Computed values

r2SCAN run on Sn at the Σ5 (001) twist GB in bcc Mo, 1 solute atom per 0.99 nm² (remark: not checked against measurements) finished: E_seg^FS (substitutional site in bulk Mo → as-cleaved surface site, negative = bound) = -2.16 eV
HSE06+rVV10 on r2SCAN+rVV10 geometries run on single Au atom on unsupported pristine trigonal-prismatic (1H) monolayer MoS2 at 6% equibiaxial tensile strain (remark: the same calculation in r2SCAN+rVV10 missed its lab check) finished: binding energy at the most stable site, relative to the free atom (positive = bound) = 1.10 eV, ETS (through-sheet penetration, free atom = 0) = -0.06 eV
HSE06 on r2SCAN geometries run on amorphous InGaZnO4 quenched at 270 K/ps, O atom (bonded to 2 In, 1 Ga and 1 Zn; 2.93 Å from the defect) at interstitial H (charge -1; as H on metal; nearest metals Zn at 1.6 Å, In at 1.9 Å, Zn at 2.9 Å, In at 3.1 Å and Ga at 3.2 Å) (remark: such values missed their lab check; a learned potential made the glass; usually not the lowest form at this charge; the sign means little, as η is near 1) finished: ¹⁷O quadrupolar coupling constant C_Q = -1.94 MHz
RPBE//rev-vdW-DF2 run on cleavage of adsorbed OH into coadsorbed H and O on an Rh(211) surface with a preexisting O coverage of 7.5 nm⁻², slab cell with a surface area of 1.07 nm² (remark: not checked against measurements) finished: ΔE_rxn (species adsorbed separately) = 0.92 eV
r2SCAN run on Ru_Ta substitutional defect in amorphous Ta4N, avg. over sites (remark: not checked against measurements; a learned potential made the glass; sites were chosen for an easy hop of the host's atom) finished: vacancy exchange barrier with a neighboring Ta vacancy = 1.35 eV
r2SCAN run on YAl3N4 (Cm, no. 8), Ru interstitial, ordered phase of the alloy (remark: a lower state may be missing; the spin is unsure; the guest may have taken a host atom's site) finished: N_unpaired (q = +4) = 0.0
PBEsol run on alpha-cristobalite SiO2 (101) surface carrying 4.9 × 10¹⁴ single silanols/cm², band of the antisymmetric Si-O stretch of O bonded to two Si (one mode per cell) at the reacting site before the step O-SiH2I* + H2O → O-SiH2(OH)* + HI (earlier: SiH2I2 binds at O-H and loses I as HI), 1.6 nm² per periodic cell (remark: such values missed their lab check in r2SCAN+rVV10) finished: band position (harmonic approximation) = 1140 1/cm
r2SCAN+rVV10 run on MeSH adsorbed on bare anatase TiO2(101), 0.86 intact molecules per nm² finished: adsorption-induced deformation energy of the surface = 0.14 eV, deformation energy of the adsorbate = 0.02 eV, interaction energy of the strained adsorbate and surface in the distortion/interaction analysis = -1.12 eV, nonlocal dispersion contribution to the adsorption energy = -0.24 eV, zero-point energy change upon adsorption (ΔZPE) = 0.06 eV, maximum adsorbate vibrational wavenumber (harmonic approximation) = 3152 1/cm